[r2SCAN+rVV10] ZrGe₃O₈ (space group No. 65): θD from elastic constants = 704.7 K
[PET-OMat-S (machine-learned potential)] Al₅InSb₄As₂ (space group No. 8): θD from elastic constants = 281.5 K
[PET-OMat-S (machine-learned potential)] Al₄SbPAs₂ (space group No. 6): θD from elastic constants = 364.9 K
[DFT (PBEsol)] ordered In₀.₇₅Ga₀.₂₅As (space group No. 38) (remark: doubtful): θD from elastic constants = 247.5 K
[PBEsol+D3(BJ)] wurtzite GaP (space group P63mc): θD from elastic constants = 426.2 K [measured: GaP (sphalerite, F-43m): Debye temperature = 446 K]
[DFT (PBEsol)] TiSiO₄ (space group No. 65), keeping the GeSiO₄ lattice: θD from elastic constants = 848.4 K
[DFT (PBE)] awaruite (FeNi₃): θD from elastic constants = 492.7 K [measured: FeNi3 (phase not stated): Debye temperature = 400 K (calorimetric, approximate value, specific heat)]
[PET-OMAD-S (machine-learned potential)] GaAlAsP (space group No. 24): θD from elastic constants = 380.1 K
[DFT (r2SCAN)] In2AlAs3 (space group I-4m2): θD from elastic constants = 287.0 K
[DFT (PBE)] CsTlCl2 (space group P-3m1): θD from elastic constants = 116.2 K
[DFT (r2SCAN)] Zr₂N₂O (space group No. 139): θD from elastic constants = 398.8 K
[PET-MAD-S 1.6 (machine-learned potential)] CGeSi4 (space group Imm2): θD from elastic constants = 584.6 K